Simulation summary

With PBEsol, we obtain for W transport along the (11-22)/[1-100] symmetric tilt grain boundary in hexagonal close-packed Ru (remark: the same calculation in r2SCAN missed its lab check) a relative energy of substitutional W, referenced to the most stable W state there of 0.00 eV and a relative energy of the substitutional W–vacancy pair on Ru sites, referenced to the most stable W state there of 2.43 eV.
With r2SCAN, we obtain for W diffusion in fcc Ir along the Σ3 (111) symmetric tilt grain boundary with tilt axis [1-10] (remark: this method missed its lab check) a relative energy of substitutional W, referenced to the most stable W state there of 0.00 eV and a relative energy of the substitutional W–vacancy pair on Ir sites, referenced to the most stable W state there of 1.15 eV.